DFT results

## amorphous Se74Ge18Sb8
r2SCAN with HSE06's shift results
remark: a learned potential made the glass; this method failed a lab check: Tauc gap, between like materials
calculated optical band gap (Tauc): 1.73 eV

## amorphous Zn39Si30W20In11 oxide
r2SCAN with HSE06's shift results
remark: a learned potential made the glass
calculated optical band gap (Tauc): 4.35 eV
RI at 633 nm: 1.778

## amorphous Al0.4Si0.3Y0.3O0.74N0.61
r2SCAN with HSE06's shift results
remark: a learned potential made the glass
calculated optical band gap (Tauc): 4.40 eV
RI at 633 nm: 1.967

## amorphous Si₀.₆₁Al₀.₃₉O₀.₅₃₉N₀.₈₄₄
r2SCAN with HSE06's shift results
remark: a learned potential made the glass
calculated optical band gap (Tauc): 4.82 eV
RI at 633 nm: 1.882

## amorphous TiO2-PbO (molar ratio 88:12)
r2SCAN with HSE06's shift results
remark: a learned potential made the glass
calculated optical band gap (Tauc): 3.87 eV
RI at 633 nm: 2.399

## amorphous Ta2O5-Bi2O3-ZrO2 (molar ratio 50.4:23.5:26.1)
r2SCAN with HSE06's shift results
remark: a learned potential made the glass
calculated optical band gap (Tauc): 4.34 eV
RI at 633 nm: 2.135

## amorphous TiO2-GeO2-Al2O3 (molar ratio 49.7:34.7:15.6)
r2SCAN with HSE06's shift results
remark: a learned potential made the glass
calculated optical band gap (Tauc): 4.34 eV
RI at 633 nm: 1.960

## amorphous ZnO-GeO2-SiO2-In2O3 (molar ratio 43.8:31.2:20.8:4.2)
r2SCAN with HSE06's shift results
remark: a learned potential made the glass
calculated optical band gap (Tauc): 3.56 eV
RI at 633 nm: 1.789

## amorphous Ge9Se55Te36
r2SCAN with HSE06's shift results
remark: a learned potential made the glass; this method failed a lab check: Tauc gap, between like materials
calculated optical band gap (Tauc): 0.888 eV

## amorphous SiO2-Na2O (molar ratio 96.9:3.1)
r2SCAN with HSE06's shift results
remark: a learned potential made the glass
calculated optical band gap (Tauc): 7.68 eV
RI at 633 nm: 1.471

## amorphous Te80Se15As5
r2SCAN with HSE06's shift results
remark: a learned potential made the glass; this method failed a lab check: Tauc gap, between like materials
calculated optical band gap (Tauc): 0.577 eV

## amorphous S28Ga25Si25Se22
r2SCAN with HSE06's shift results
remark: a learned potential made the glass; this method failed a lab check: Tauc gap, between like materials
calculated optical band gap (Tauc): 1.71 eV